Calculated properties

## monoclinic Fe5Na3O9 in C2/c
r2SCAN+U results
formation energy: -1.76 eV/atom

## hexagonal Cd3Rh2Ti3 in P-62m
DFT (r2SCAN) results
formation energy: -0.43 eV/atom

## orthorhombic Lu2O5Ti in Ama2
hybrid DFT (HSE06) results
formation energy: -3.48 eV/atom

## orthorhombic BrCuSe3 in Pmna
r2SCAN+rVV10 results
formation energy: -0.18 eV/atom